Computed values

1. bare a-InGaZnO4, C atom (bonded to 2 H and 2 C; one of 2 alike) of intact adsorbed Ru(EtCp)2, adsorption density 0.86 nm⁻²: r2SCAN ΔSCF on r2SCAN+rVV10 geometries (remark: its lab check passed, but had no case like this; one small patch, and a learned potential made the glass; a bond of the surface opens) C 1s core ionization energy (relative to the vacuum level of the surface with no adsorbate, calibrated using one experimental peak) 291.61 eV
2. amorphous SiO2 with 4.1 OH per nm², bis(ethylcyclopentadienyl)ruthenium adsorbed on a full inhibitor layer of acetic acid (bound by AcOH + OH* → C2H3O2* + H2O; 3.4 per nm²), less one molecule per cell,, 1.45 nm² cell: ωB97M-V//r2SCAN+rVV10 (remark: not checked against measurements; one patch of a glass that a learned potential made; the slab has a lower form) molecular E_ads, negative for exothermic adsorption -0.85 eV